DFT results

With LC-ωPBE-D3(BJ)/SMD//B3LYP-D4 with no outer waters, we obtain for the aqueous equilibrium [Ti(OH)4(H2O)2] + C9H7NO ⇌ [Ti(C9H6NO)(OH)3(H2O)] + 2 H2O (ligand, in any protonation state: 8-hydroxyquinolinate) (remark: not checked against measurements, and ωB97M-V/SMD's mean absolute error on binding constants is 8.1 log units) a log10 of the equilibrium constant at 25 °C of 10.3.
With ωB97M-V//PBE0-D3(BJ), we obtain for the gas-phase reaction Se(NEt2)2 → SeH(NEt2) + EtN=CHMe (remark: not checked against measurements; unsure, as CCSD(T) disagrees) an activation enthalpy at 298 K (one step) of 221.0 kJ/mol, a Gibbs energy of activation at 298 K and 1 bar (one step) of 218 kJ/mol, a Gibbs energy of activation at 500 K and 1 bar (one step) of 218 kJ/mol and a Gibbs energy of activation at 700 K and 1 bar (one step) of 217 kJ/mol.
With LAK on r2SCAN geometries, we obtain for an O atom (bonded to 1 In and 3 Zn at 1.92 to 2.14 Å) in amorphous indium gallium zinc oxide with an atomic ratio of In:Ga:Zn = 1:3:6 (defect-free, quenched sample 3) (remark: such values missed their lab check; a learned potential made the glass) a quadrupole coupling C_Q of ¹⁷O of -1.67 MHz.
Calculations on the reaction Si-H* + MoO2Cl2 → Si-MoO2Cl* + HCl (ligand exchange on a hydrogen-ended surface) on H-covered Si(100)-(2×1) at 1 ML (one H per dimer atom) (1.18 nm² cell) with transition-state theory on HSE06-D3(BJ)//r2SCAN+rVV10 with a ωB97M-V cluster correction (remark: not checked against measurements) yield a log10 of the rate constant of crossing the barrier in s⁻¹ (from the adsorbed state, 300 °C) of 0.4 and a log10 of the rate constant of crossing the barrier in s⁻¹ (from the adsorbed state, 400 °C) of 2.3.
Calculations on the etch step (*N)3Si(NH2) + HF(g) + H2O(g) → (*N)2SiF(NH2) + *NH + H2O(g) (HF breaking the Si-N back bond, with H2O as the proton's relay) on amorphous Si3N4 with 4.3 NH2 and 4.3 NH per nm² (at the Si that starts bonded to N at 1.73, N at 1.73, N at 1.79 and N at 1.79 Å, whose 1.79 Å bond breaks, 1.16 nm² cell) with rev-vdW-DF2//r2SCAN+rVV10 (remark: not checked against measurements; one patch of a glass that a learned potential made; one site of one small amorphous model; the surface is metastable, as it has a lower form) yield a co-adsorption energy of both molecules before reaction (negative if bound) of -1.68 eV and a reaction energy (from the separated reactants to the separated products, at the best site found) of -1.90 eV.
With r²SCAN, we obtain for m-HfO₂ (1̄21) twin boundary a shortest Hf-Hf distance of 3.19 Å, a shortest Hf-O distance of 1.94 Å and a shortest O-O distance of 2.33 Å.
With LAK on r2SCAN geometries, we obtain for an O atom (bonded to 3 In at 2.11 to 2.18 Å) in In₂O₃ with an amorphous structure (defect-free, quenched sample 1) (remark: such values missed their lab check; a learned potential made the glass) a quadrupole coupling C_Q of ¹⁷O of 4.25 MHz.
Calculations on the process C₂H₃Cl(g) + e⁻ → C₂H₃(g) + Cl⁺(g) + 2e⁻ (parent molecule: chloroethylene) with PBE0-D3(BJ)//ωB97X-D3(BJ) yield a thermochemical threshold energy at 0 K of 17.01 eV.
With transition-state theory on optB88-vdW//r2SCAN+rVV10 (no better than guessing on published processes), we obtain for the initial uptake of tricarbonyl(trimethylenemethane)ruthenium after the inhibitor (dimethylamino)trimethylsilane (100 Pa; a full layer wherever it stays) on pristine Ru(0001) compared to β-Si₃N₄(0001) bearing OH (6.0 nm⁻²) and NH (6.0 nm⁻²) (precursor at 10 Pa) (remark: r2SCAN+rVV10 missed its lab check on sticking probabilities; first steps on ideal surfaces, not a film's selectivity; the limits are for a further step that takes 1 s or no time; the slab has a lower form; this approach missed its lab check on selectivity; uptake on Ru(0001) is rough; uptake on hydroxylated Si3N4 is rough) a lower limit of log10 of the uptake rate on Ru(0001) over that on hydroxylated Si3N4 (150 °C) of 10.8, a lower limit of log10 of the uptake rate on Ru(0001) over that on hydroxylated Si3N4 (250 °C) of 8.6, a lower limit of log10 of the uptake rate on Ru(0001) over that on hydroxylated Si3N4 (350 °C) of 7.1, a upper limit of log10 of the uptake rate on Ru(0001) over that on hydroxylated Si3N4 (150 °C) of 19.2, a upper limit of log10 of the uptake rate on Ru(0001) over that on hydroxylated Si3N4 (250 °C) of 15.3 and a upper limit of log10 of the uptake rate on Ru(0001) over that on hydroxylated Si3N4 (350 °C) of 12.6.
Calculations on the dissociation of adsorbed SiCl₃OCH(CH₃)₂ into adsorbed SiCl₂OCH(CH₃)₂ and Cl on Si/Ti-terminated C54 TiSi₂(131) (a < b < c setting) with optB88-vdW//rev-vdW-DF2 (remark: the same calculation in rev-vdW-DF2 missed its lab check) yield an activation barrier from the adsorbed reactant of 0.13 eV and an energy of the transition state relative to the gas-phase reactant of -1.21 eV.
With HSE06 on r2SCAN geometries, we obtain for an O atom (bonded to 2 In and 1 Zn; 3.64 Å from the defect) at interstitial H (charge +1; as a hydroxyl; nearest metals In at 2.6 Å, In at 2.7 Å, Zn at 2.9 Å, In at 2.9 Å and In at 3.1 Å) in amorphous indium gallium zinc oxide with an atomic ratio of In:Ga:Zn = 3:1:1 (remark: such values missed their lab check; a learned potential made the glass) a quadrupole coupling C_Q of ¹⁷O of 5.01 MHz.
Calculations on an O atom (neighbours In at 2.06 Å (which has 4 O), Ga at 2.14 Å (5 O), In at 2.19 Å (5 O), Zn at 2.28 Å (5 O); 2.59 Å from the defect) at an O vacancy (charge +2; the missing O was bonded to 3 In and 1 Ga; nearest metals In at 2.2 Å, In at 2.4 Å, Ga at 2.6 Å, In at 2.8 Å and In at 3.8 Å) in amorphous indium gallium zinc oxide with an atomic ratio of In:Ga:Zn = 4:1:1 with LAK on r2SCAN geometries (remark: such values missed their lab check; a learned potential made the glass; the sign means little, as η is near 1) yield a quadrupole coupling C_Q of ¹⁷O of 3.66 MHz and a field-gradient asymmetry η of 0.97.
With r²SCAN, we obtain for an O atom (bonded to 1 In and 3 Zn at 1.92 to 2.12 Å) in amorphous InGaZnO4 (cooled at 270 K/ps) (defect-free, quenched sample 3) (remark: such values missed their lab check; a learned potential made the glass) a quadrupole coupling C_Q of ¹⁷O of 2.44 MHz and a field-gradient asymmetry η of 0.82.
With RPBE, we obtain for the Mo adatom on Al/Mo-terminated A15 Mo3Al(100) (ideal cut, lowest-energy termination) (remark: not checked against measurements; this ideal face wouldn't be stable in equilibrium) an effective formation energy (against the bulk, stoichiometric crystal at 300 °C) of 0.62 eV.
With LAK ΔSCF on r2SCAN geometries, we obtain for an O atom (neighbours Ga at 1.81 Å (which has 4 O), Zn at 1.92 Å (4 O), In at 2.11 Å (5 O); 2.8 Å from the defect) at an O vacancy (charge 0; the missing O was bonded to 2 In, 1 Ga and 1 Zn; nearest metals Ga at 1.8 Å, In at 2.1 Å, In at 2.1 Å, Zn at 2.5 Å and Ga at 3.5 Å) in amorphous indium gallium zinc oxide with an atomic ratio of In:Ga:Zn = 5:1:3 (remark: not checked against measurements; a learned potential made the glass) a core-level O 1s binding-energy shift (relative to its element's mean in the defect-free film) of 0.32 eV.
Calculations on the reaction HfCp(NMe2)3 → C11H22HfN3* + H* (by C-H scission; HfCp(NMe2)3 = (cyclopentadienyl)tris(dimethylamido)hafnium) at a full inhibitor layer of acetic acid (bound by AcOH → C2H3O2* + ½ H2; 7.6 per nm²), less one molecule per cell, on clean Ru(0001) (1.57 nm² cell, gas at 10 Pa) with transition-state theory on rev-vdW-DF2//r2SCAN+rVV10 (remark: not checked against measurements; a product has no bond to the surface, and might desorb; assumes that the H is carried off; with estimated vibrations) yield a log10 of the net rate per site in s⁻¹, ignoring competing reactions (150 °C) of -17.5, a log10 of the net rate per site in s⁻¹, ignoring competing reactions (250 °C) of -15.5 and a log10 of the net rate per site in s⁻¹, ignoring competing reactions (350 °C) of -14.1.
With HSE06-D3(BJ)//r2SCAN+rVV10, we obtain for the reaction [C5H7O2]* + Ru(EtCp)2 → EtCp* + [C5H7O2]Ru(EtCp)* (Ru(EtCp)2 = bis(ethylcyclopentadienyl)ruthenium) at a full inhibitor layer of acetylacetone (enol) (bound by Hacac + OH* → C5H7O2* + H2O; 2.8 per nm²) on Cu₂O(100) with 5.6 bridging OH/nm² (model of native copper oxide) (1.43 nm² cell) (remark: not checked against measurements) a reaction energy (from the separated reactants to the adsorbed products) of 2.46 eV.
With r2SCAN ΔSCF on r2SCAN+rVV10 geometries, we obtain for a C atom (bonded to 2 H, C and Si) of intact adsorbed Si(nPr)Cl3 on clean Mo(110) (coverage 0.89 per nm²) (remark: its lab check passed, but had no case like this; at best metastable, as a reacted form is lower) a core-level C 1s binding energy (from the Fermi level, calibrated to one measured line) of 284.86 eV.
Calculations on an unsupported 8-cation-layer (101) slab cleaved from ferroelectric o-Hf₀.₅Zr₀.₅O₂ (Pca21) (polar axis c, Hf and Zr in alternate planes, with 1 × (O replaced by NH) on each face per 37 Å² cell) with r2SCAN+rVV10 (remark: not checked against measurements) yield a polar displacement in the film's middle as a share of the bulk's (along the bulk's direction) of 64 %, a polar displacement of the cations relative to the anions in the film's middle (in-plane magnitude) of 0.188 Å and a polar displacement of the cations relative to the anions in the film's middle (toward the positive face) of 0.074 Å.
With harmonic transition-state theory on optB88-vdW//rev-vdW-DF2, we obtain for the reaction Al(CH3CH(CH2)CH3)2I* → Al(CH3CH(CH2)CH3)2* + I* on Al-terminated γ-TiAl(110) (remark: the same calculation in rev-vdW-DF2 missed its lab check on barriers; only an estimate, as no saddle converged) a log10 of the forward rate constant in s⁻¹ (200 °C) of 12.1, a log10 of the forward rate constant in s⁻¹ (300 °C) of 12.2, a log10 of the forward rate constant in s⁻¹ (400 °C) of 12.2, a log10 of the backward rate constant in s⁻¹ (300 °C, per site at unit coverages) of 11.2 and a log10 of the reaction probability per collision from the gas (300 °C) of 0.0.
Calculations on HfI₄ adsorbed on amorphous SiO₂ (F: 4.1 nm⁻²) (coverage 0.69 per nm², intact) with r2SCAN+rVV10 (remark: one small patch, and a learned potential made the glass; the surface is metastable, as it has a lower form) yield a deformation energy of the surface of 0.01 eV, a deformation energy of the adsorbate of 0.00 eV, an interaction energy of the deformed adsorbate and surface of -0.57 eV, a nonlocal dispersion term of the adsorption energy of -0.47 eV, a zero-point energy change on adsorption of 0.01 eV and a highest harmonic wavenumber of the adsorbate of 219 cm-1.
Calculations on the gas-phase abstraction Co(tmeda)Cl2 + SiH3 → Co(tmeda)Cl + SiH3Cl (tmeda: tetramethylethylenediamine) with ωB97X-D3(BJ) yield a Co-Cl distance (reacting bond in the first reactant) of 2.21 Å, a Co-Cl Mayer bond order (reacting bond in the first reactant) of 0.85 and a Hirshfeld charge on the Co in the first reactant of 0.26 e.
Calculations on the 4-cation-layer rutile (P42/mnm) SnO₂(110) slab in vacuum (2×1 cell, with 2 × (O replaced by NH) on each face per 43 Å² cell) with r2SCAN+rVV10 (remark: not checked against measurements; sensitive to the arrangement of H; the k-mesh can miss a band edge) yield an electron affinity (from the bulk band edge, mean of both faces) of 4.87 eV.
With HISS, we obtain for a C dangling bond (backed by three C, a C on a Si site of the top layer) with added H near the interface of SiO2 on the polar faces of 4H-SiC (model 4) (1.1 Å into the 4H-SiC from interface 1, the Si face, (0001), of 4H-SiC against SiO2) (remark: one site in one model; a lower structure may be missing; the same calculation in HSE06 missed its lab check) a passivation reaction energy (negative if exothermic) exchanging atoms with H2 molecules (Fermi level at mid-gap of 4H-SiC) of -1.87 eV.
Calculations on a substitutional Y impurity at the Pb site (YPb) in rhombohedral ordered PbZr₀.₅Ti₀.₅O₃ (R3m) (on the 3a site with 9 O neighbours at a mean 2.77 Å) with HSE06 (remark: this charge state isn't settled) yield a distance from the Y atom to its nearest neighbour, O (charge +1) of 2.23 Å, a displacement of the Y atom from the lattice site (charge +1) of 0.35 Å, a distance from the Y atom to its nearest neighbour, O (charge 0) of 2.29 Å and a displacement of the Y atom from the lattice site (charge 0) of 0.11 Å.
With r2SCAN+rVV10, we obtain for single Y atom on freestanding pristine graphene (where it lands, in a periodic sheet of 72 atoms) a work function (on the atom's side) of 3.20 eV.
Calculations on Ir_Al-V_Al pair in cubic AlIr (Pm3̄m) with RPBE (remark: not checked against measurements; pairs of vacancies form at almost no cost in this crystal) yield a binding energy (positive if they attract) (Al vacancy and Ir on Al's site) of -0.14 eV.
With r2SCAN with spin–orbit coupling + Boltzmann transport with a constant mean free path, we obtain for monoclinic CoSb2 (P21/c) (r2SCAN structure, axes b < a < c) (remark: the same calculation in r2SCAN missed its lab check; its Fermi surface is small, so slight doping could change this greatly) an apparent carrier density from the size of the mean Hall coefficient at 295 K of 0.0965 ×10²² cm⁻³ and a Hall mobility at 295 K per nm of mean free path of 3.99 cm²/(V s).
With harmonic transition-state theory on rev-vdW-DF2, we obtain for the reaction CH3C(C)N* → CH3CC* + N* on Al/Ni-terminated NiAl(110) (remark: this method missed its lab check on barriers) a log10 of the forward rate constant in s⁻¹ (200 °C) of 1.0, a log10 of the forward rate constant in s⁻¹ (300 °C) of 3.3, a log10 of the forward rate constant in s⁻¹ (400 °C) of 4.9 and a log10 of the backward rate constant in s⁻¹ (300 °C, per site at unit coverages) of 2.4.
Calculations on gaseous ZnEt(NCO) (name: ethyl(isocyanato)zinc) with ωB97M-V//ωB97X-D3(BJ) yield a C 2p share of the orbital emptied by vertical ionization of 62 %, a Zn 4s share of the orbital emptied by vertical ionization of 15 %, a H 1s share of the orbital emptied by vertical ionization of 13 %, a share of the orbital emptied by vertical ionization that lies outside the free atoms' occupied shells of 4 % and a root-mean-square radius of the orbital emptied by vertical ionization of 1.6 Å.
Calculations on the etch step HBr(g) → Br (on 3 W) + H (on 1 O) (HBr splitting its H-Br bond, starting over W and O) on W(110), with half a layer of O in threefold hollows (2×1) (1.13 nm² cell) with r2SCAN+rVV10 (remark: not checked against measurements; no saddle was found) yield an activation barrier (from the start of the path) of 0.00 eV.
Calculations on the reaction 3/2 [RhCl(CO)2]2(g) + 11/4 Si2H6(g) → Rh3Si4(s) + 3/2 SiCl2(g) + 6 CO(g) + 33/4 H2(g) with CCSD(T) with measured sublimation enthalpies and rev-vdW-DF2's formation energy of the solid yield a reaction enthalpy at 298 K of -3.88 eV.